amorphous HfO$_{2}$ with 6.7 OH/nm², reaction [CH3S]* + HfCl4 → Cl* + [CH3S]HfCl3 at a full inhibitor layer of methanethiol (bound by MeSH + OH* → CH3S* + H2O; 3.3 per nm²), less one molecule per cell,, at a gas pressure of 10 Pa, in a 1.19 nm² simulation cell
functional: transition-state theory on r2SCAN+rVV10
remark: not checked against measurements; from a constrained structure, not a true saddle; in the adsorbed product the ligand only bridges to the surface; one patch of a glass that a learned potential made; the true top may be higher; with estimated vibrations
log10 of the reverse rate constant in s⁻¹ (250 °C): 6.7

clean TiN(100), reaction Co(CO)3(NO) → Co(CO)3* + NO*, surface cell area 1.16 nm²
functional: rev-vdW-DF2//r2SCAN+rVV10
remark: not checked against measurements
reaction energy (from the separated reactants to the adsorbed products, with the surface annealed): -2.33 eV

H-terminated Si$_{0.5}$Ge$_{0.5}$(100)-(2×1) (one H per dimer atom), reaction Ge-H* + B2H6 → Ge-B2H5* + H2, at a gas pressure of 10 Pa, in a 1.22 nm² simulation cell
functional: transition-state theory on HSE06-D3(BJ)//r2SCAN+rVV10
remark: r2SCAN+rVV10 missed its lab check on sticking probabilities; one random arrangement of the alloy; other bonds change too
log10 of the net rate per site in s⁻¹, ignoring competing reactions (150 °C): -9.8
log10 of the net rate per site in s⁻¹, ignoring competing reactions (250 °C): -7.6
log10 of the net rate per site in s⁻¹, ignoring competing reactions (350 °C): -6.0
log10 of the net rate per site in s⁻¹, ignoring competing reactions (450 °C): -4.8

H-passivated Ge(100)-2×1 with each dimer atom bonded to one H, reaction PH2(tBu) → PH2* + tBu* (PH2(tBu) = (tert-butyl)phosphine), surface cell area 1.28 nm²
functional: HSE06-D3(BJ)//r2SCAN+rVV10
remark: not checked against measurements
reaction energy (from the separated reactants to the adsorbed products): 0.88 eV

pristine Cu(110), reaction C4H9S* → C4H8 + SH* at a full inhibitor layer of butanethiol (bound by BuSH → C4H9S* + ½ H2; 5.6 per nm²), surface cell area 1.08 nm²
functional: rev-vdW-DF2//r2SCAN+rVV10
remark: r2SCAN+rVV10 missed its lab check on layers' densities and losses; a surface atom is also pulled from its site; other bonds change too
reaction energy (to the adsorbed products): 0.99 eV
reaction energy (to the separated products): 1.47 eV
desorption energy of the gaseous product: 0.48 eV

pristine Ru(0001), reaction [C6H15O3Si]* + HfCp2Me2 → Me* + [C6H15O3Si]Hf(C5H5)2Me* (HfCp2Me2 = bis(cyclopentadienyl)dimethylhafnium) at a full inhibitor layer of trimethoxy(propyl)silane (bound by Si(nPr)(OMe)3 → SiC6H15O3* + ½ H2; 1.9 per nm²), at a gas pressure of 10 Pa, in a 1.57 nm² simulation cell
functional: transition-state theory on rev-vdW-DF2//r2SCAN+rVV10
remark: not checked against measurements; an unconfirmed saddle; with estimated vibrations
log10 of the rate constant of the reaction from the adsorbed state in s⁻¹ (250 °C): -0.8

Ru(0001) surface covered by disordered RuO$_{2}$ with 3.8 OH/nm² (Ru native-oxide model), reaction Ru(tmm)(CO)3 → Ru(tmm)(CO)2* + CO (Ru(tmm)(CO)3 = tricarbonyl(trimethylenemethane)ruthenium) at a full inhibitor layer of butylphosphonic acid (bound by BuPO3H2 + OH* → PC4H10O3* + H2O; 3.8 per nm²), surface cell area 1.57 nm²
functional: r2SCAN+rVV10
remark: not checked against measurements; from a constrained structure, not a true saddle; one patch of a glass that a learned potential made
transition-state energy (relative to the separated reactants): 3.26 eV
activation barrier (from the adsorbed state): 3.98 eV
shift of the transition-state energy by the inhibitor (inhibited less uninhibited surface, each at its best site): 2.94 eV

a-Si$_{3}$N$_{4}$ with 4.3 NH$_{2}$/nm² and 4.3 NH/nm², reaction [C8H17O3P]H* + Ru(EtCp)2 → [C8H17O3P]Ru(EtCp)* + EtCpH (Ru(EtCp)2 = bis(ethylcyclopentadienyl)ruthenium) at a full inhibitor layer of octylphosphonic acid (bound by OctPO3H2 + NH2* → PC8H18O3* + NH3; 4.3 per nm²), less one molecule per cell,, surface cell area 1.16 nm²
functional: HSE06-D3(BJ)//r2SCAN+rVV10
remark: not checked against measurements; from a constrained structure, not a true saddle; its edge-sharing tetrahedra may be unusually reactive; one patch of a glass that a learned potential made; the reference layer relaxed to a lower form; the slab has a lower form
transition-state energy (relative to the separated reactants): 1.44 eV
activation barrier (from the adsorbed state): 2.06 eV

pristine W(110), reaction [C4H9S]* + Hf(OiPr)4 → OiPr* + [C4H9S]Hf(OiPr)3 (Hf(OiPr)4 = tetraisopropoxohafnium) at a full inhibitor layer of butanethiol (bound by BuSH → C4H9S* + ½ H2; 6.1 per nm²), less one molecule per cell,, at a gas pressure of 10 Pa, in a 1.48 nm² simulation cell
functional: transition-state theory on r2SCAN+rVV10
remark: not checked against measurements; from a constrained structure, not a true saddle; the reference layer relaxed to a lower form; with estimated vibrations
log10 of the prefactor of the reaction from the adsorbed state in s⁻¹ (250 °C): 10.3
log10 of the rate constant of the reaction from the adsorbed state in s⁻¹ (250 °C): -53.7

model of the native oxide film on cobalt, wurtzite CoO(0001) with bridging OH at a surface density of 5.7 nm⁻², tetrakis(dimethylamido)hafnium adsorbed on a full inhibitor layer of (dimethylamino)trimethylsilane (bound by SiMe3(NMe2) + H* → SiC3H9* + C2H7N; 2.8 per nm²), at a gas pressure of 10 Pa, in a 1.40 nm² simulation cell
functional: transition-state theory on rev-vdW-DF2//r2SCAN+rVV10
remark: not checked against measurements; this method nearly closes the oxide's gap; with estimated vibrations
log10 of the equilibrium fractional coverage by the intact molecule, ignoring reactions (250 °C): -11.1

amorphous WO3 with 4.1 OH per nm² (a model of tungsten's native oxide), reaction Ru(chd)(CO)3 → Ru(chd)(CO)2* + CO (Ru(chd)(CO)3 = tricarbonyl(1,3-cyclohexadiene)ruthenium), 1.46 nm² cell
functional: HSE06-D3(BJ)//r2SCAN+rVV10
remark: r2SCAN+rVV10 missed its lab check on barriers; a lower path may exist; one patch of a glass that a learned potential made
activation barrier (from the adsorbed state): 1.87 eV
transition-state energy (relative to the separated reactants): 0.92 eV

bare Ir(111), bis(ethylcyclopentadienyl)ruthenium adsorbed on a full inhibitor layer of aniline (bound by aniline → aniline*; 1.3 per nm²), 1.59 nm² cell
functional: r2SCAN+rVV10
remark: not checked against measurements
molecular adsorption energy (negative if bound): -1.38 eV

amorphous SiO$_{2}$ with 4.1 OH/nm², reaction O-H* + Ru(tmm)(CO)3 → O-Ru(CO)3(tmm·H)* (Ru(tmm)(CO)3 = tricarbonyl(trimethylenemethane)ruthenium) at a full inhibitor layer of phenol (bound by phenol + OH* → C6H5O* + H2O; 4.1 per nm²), less one molecule per cell,, surface cell area 1.45 nm²
functional: ωB97M-V//r2SCAN+rVV10
remark: not checked against measurements; one patch of a glass that a learned potential made; the slab has a lower form
reaction energy (from the separated reactants to the adsorbed products): 0.92 eV

amorphous Al$_{2}$O$_{3}$ with 7.2 OH/nm², reaction O-H* + MoO2Cl2 → O-MoO2Cl* + HCl at a full inhibitor layer of butylsilane (bound by SiH3(nBu) + H* → SiC4H11* + H2; 2.7 per nm²), less one molecule per cell,, surface cell area 1.11 nm²
functional: r2SCAN+rVV10
remark: an unconfirmed saddle; one patch of a glass that a learned potential made; the slab has a lower form
reacting H-Cl distance at the transition state: 1.51 Å
reacting Mo-O distance at the transition state: 2.19 Å
reacting O-H distance at the transition state: 1.27 Å
reacting Mo-Cl distance at the transition state: 3.00 Å

bare Mo(110), reaction Mo(CO)6 → Mo(CO)6* (between the inhibitors) at a full inhibitor layer of trimethylamine (bound by NMe3 → C3H8N* + ½ H2; 3.3 per nm²), 1.54 nm² cell, gas at 10 Pa
functional: transition-state theory on optB88-vdW//r2SCAN+rVV10
remark: not checked against measurements; from a constrained structure, not a true saddle; the top may be a constrained point on the way into the layer; the top may be too high; with estimated vibrations
log10 of the rate constant of the reaction from the adsorbed state in s⁻¹ (250 °C): 5.9

a-Ta$_{2}$O$_{5}$ (4.7 OH/nm²) bearing O-MoOCl$_{3}$* from O-H* + MoOCl$_{4}$ → O-MoOCl$_{3}$* + HCl, H2 adsorbed, surface cell area 1.27 nm²
functional: transition-state theory on optB88-vdW//r2SCAN+rVV10
remark: not checked against measurements; one patch of a glass that a learned potential made; the precursor's own reaction is doubtful; the slab has a lower form
Arrhenius activation energy of molecular desorption (250 °C): 0.01 eV
log10 of the rate constant of molecular desorption in s⁻¹ (150 °C): 12.8
log10 of the rate constant of molecular desorption in s⁻¹ (250 °C): 12.8
log10 of the rate constant of molecular desorption in s⁻¹ (350 °C): 12.8
log10 of the rate constant of molecular desorption in s⁻¹ (450 °C): 12.8